compound & symmetry & case & method & remark & formation energy from the elements [eV/atom] \\
\hline
Ag$_3$In & I4/mmm, no. 139 & - & PET-MAD-S 1.6 (machine-learned potential) & - & -0.04 \\
CaLa2Ni2 & Cmmm & - & LDA & doubtful: it includes the strain energy of another functional's geometry & -0.21 \\
Ba$_4$SiGeO$_8$ & Pm, no. 6 & - & PBEsol & - & -2.79 \\
Tl$_2$MnCl$_2$Br$_4$ & I4/mmm, no. 139 & - & SevenNet-0 (machine-learned potential) & - & -0.91 \\
Hf$_3$S$_3$Se$_2$Te & R3, no. 146 & free-standing 2D crystal, 1-layer slab & r²SCAN+D3(BJ) & - & -1.54 \\
HfPd$_8$Al$_2$ & Immm, no. 71 & - & MACE-MPA-0 (machine-learned potential) & - & -0.73 \\
YZr$_3$Al$_8$ & P3m1, no. 156 & - & WC & doubtful: it includes the strain energy of another functional's geometry & -0.53 \\
ordered ZnS$_{0.25}$Se$_{0.75}$ & Cm, no. 8 & - & r2SCAN & - & -0.88 \\
MgAgCu$_2$ & I4/mmm, no. 139 & - & LDA & doubtful: it includes the strain energy of another functional's geometry & -0.02 \\
Pd$_2$CuSn$_4$ & R$\bar{3}$m, no. 166 & - & SOGGA & doubtful: it includes the strain energy of another functional's geometry & -0.37 \\
Pt$_4$Cu$_3$ & I4/mmm, no. 139 & - & r2SCAN & - & -0.10 \\
Zr$_6$MnInBi & P$\bar{6}$, no. 174 & - & r²SCAN-L & - & -0.24 \\
TaMoWReSe$_8$ & Pmm2, no. 25 & - & LDA & doubtful: it includes the strain energy of another functional's geometry & -0.59 \\
YPt$_2$Si & Pnma, no. 62 & - & BLYP & doubtful: it includes the strain energy of another functional's geometry & -1.09 \\
ordered W$_{0.25}$Mo$_{0.75}$Ru & P$\bar{6}$m2, no. 187 & - & r²SCAN+SOC & doubtful: it includes the strain energy of another functional's geometry & 0.10 \\
Ti$_5$C$_4$O & Immm, no. 71 & - & SevenNet-l3i5 (machine-learned potential) & - & -1.29 \\
In$_3$Bi$_3$Te$_5$Se & Cm, no. 8 & - & MACE-MPA-0 (machine-learned potential) & - & -0.27 \\
BaCuMnSe$_3$ & Cmcm, no. 63 & - & HSE06 & doubtful: it includes the strain energy of another functional's geometry & -1.12 \\
In$_2$SnO$_5$ & Cmcm, no. 63 & - & HSE06 & - & -1.61 \\
Ta$_3$V$_3$Si$_2$ & R32, no. 155 & - & PBEsol & - & -0.38 \\
SrCuMnTe3 & P21/m & - & r²SCAN+rVV10 & doubtful: it includes the strain energy of another functional's geometry & -0.84 \\
CuSbTe & Pnma, no. 62 & - & r2SCAN & - & -0.08 \\
LaAuSTe & R$\bar{3}$m, no. 166 & - & HSE06+D3(BJ) & doubtful: it includes the strain energy of another functional's geometry & -1.38 \\
AcFBrI & R3m, no. 160 & free-standing 2D crystal, 1-layer slab & rVV10 & - & -2.88 \\